K3TaNb2O9 (space group Cm), -1% biaxial strain in the (100) plane
functional: PBEsol
longest center-to-vertex distance in the O coordination polyhedron: 2.115 Å
ε_⊥ (normal to the (100) plane): 0.786 %

Ba1 O6 Sr1 Ti2 (space group #8), (001)-plane biaxial strain: +1.5%
functional: PBEsol
longest center-to-vertex distance in the O coordination polyhedron: 2.136 Å
ε_⊥ (normal to the (001) plane): -1.258 %

O8 Ti3 V1 (space group #71), +1% axial strain in the [010] direction
functional: PBE
longest center-to-vertex distance in the O coordination polyhedron: 2.012 Å
⟨ε_⊥⟩: -0.122 %

Ba1 O6 Sr1 Te2 (space group #6), (001)-plane biaxial strain: +3%
functional: LDA
longest center-to-vertex distance in the O coordination polyhedron: 1.903 Å
ε_⊥ (normal to the (001) plane): -2.029 %

Hf1 O6 Zr2 (space group #5), +2.4% axial strain in the [100] direction
functional: PBEsol
longest center-to-vertex distance in the O coordination polyhedron: 1.961 Å
⟨ε_⊥⟩: -0.903 %

O6 Si2 Sn1 (space group #21), +1% axial strain in the [010] direction
functional: LDA
longest center-to-vertex distance in the O coordination polyhedron: 1.605 Å
⟨ε_⊥⟩: -0.321 %

Hf2ZrSiO8 (space group I-4m2), +0.75% biaxial strain in the (001) plane
functional: PBEsol
remark: doubtful
longest center-to-vertex distance in the O coordination polyhedron: 2.068 Å

TiSi2O6 (space group C2), -3% biaxial strain in the (001) plane
functional: PBE
longest center-to-vertex distance in the O coordination polyhedron: 1.811 Å
ε_⊥ (normal to the (001) plane): 0.515 %

Ba3 O9 Ti2 Zr1 (space group #65), +1.6% axial strain in the [100] direction
functional: PBE
longest center-to-vertex distance in the O coordination polyhedron: 2.139 Å
⟨ε_⊥⟩: -0.352 %

O5 Ti1 W1 (space group #31), (001)-plane biaxial strain: -0.5%
functional: PBEsol
longest center-to-vertex distance in the O coordination polyhedron: 1.997 Å
ε_⊥ (normal to the (001) plane): 0.405 %

Na2 O4 Se1 (space group #70), +0.8% axial strain in the [001] direction
functional: PBE
longest center-to-vertex distance in the O coordination polyhedron: 1.676 Å
⟨ε_⊥⟩: -0.193 %

ScAlO3 perovskite
functional: PBEsol
longest center-to-vertex distance in the O coordination polyhedron: 2.311 Å